Computed values

Q: What does HISS give for Al₄RhIr₂Ti (112̄0) (space group R3̄m) (film 8.5 angstroms in thickness) (remark: not the ground state)?
A: The net magnetic moment is 0.06 μB per atom.

Task: estimate the HISS result for ordered Hg₀.₇₅Zn₀.₂₅Te (112̄0) (space group R3m) (film 4.5 angstroms in thickness) (remark: doubtful: it includes the strain energy of another functional's geometry).
Answer: surface energy 0.14 J/m²

Q: What does DFT-PBEsol give for the neutral sodium self-interstitial (Naᵢ) in NpNaCO₅ (space group Pmn2₁) (pure-element reservoirs, 32-atom supercell)?
A: The formation energy is -1.24 eV.

Task: estimate the DFT-PBEsol result for Bi₂Sn₂Ca (101̄1) (space group R3̄m) (film 11.6 angstroms in thickness).
Answer: work function 4.26 eV

Task: estimate the hybrid DFT (HSE06) result for BaScAu (space group P4/nmm).
Answer: calculated band gap 0.00 eV

Task: estimate the r2SCAN+rVV10 result for copper at the magnesium position (CuMg) in GaMg₂PN₄ (space group Pmn2₁) (with 25% copper).
Answer: net spin moment of the cell 1 μB and largest spin moment on one atom 0.491 μB

Q: What does EAM (force field) give for Al₂CuNi (space group R3m) (remark: doubtful: it relaxed to a cell whose proportions differ from the given one's by over 8%)?
A: The elastic constant C44 is 30.78 GPa, the Poisson's ratio (Hill average) is 0.336, the longitudinal speed of sound in a polycrystal is 4.826 km/s, the transverse speed of sound in a polycrystal is 2.401 km/s and the elastic Debye temperature is 331.9 K.

Task: estimate the DFT (r2SCAN) result for As substituting for Sn in Ca2Pt2Sn (space group C2/m) (1 in 6).
Answer: substitution energy -0.29 eV

Q: What does r2SCAN+SOC give for Al substituting for B in LaIr4B4 (space group P42/n) (1 in 16) (remark: doubtful: it includes the strain energy of another functional's geometry)?
A: The substitution energy is 0.54 eV.

Task: estimate the hybrid DFT (HSE06) result for the (110) surface of MnRhTe (space group F-43m) (8.6 Å film).
Answer: density of states within about 0.2 eV of the Fermi level 0.344 states/eV per atom, spin polarisation near the Fermi level 47.83 % and largest spin moment on one atom 4.373 μB

Q: What does r2SCAN+rVV10 give for a neutral N interstitial in FeIr4ZnGa2 (space group P4/mmm) (32-atom cell)?
A: The density of states within about 0.4 eV of the Fermi level is 0.247 states/eV per atom, the spin polarisation near the Fermi level is 13.27 %, the net spin moment of the cell is 16.46 μB and the largest spin moment on one atom is 3.410 μB.

Q: What does r2SCAN+D3(BJ) give for selenium at the bromine position (SeBr) in ScIBr (space group P2₁/m) (1 out of 8)?
A: The density of states within about 0.4 eV of the Fermi level is 0.684 states/eV per atom.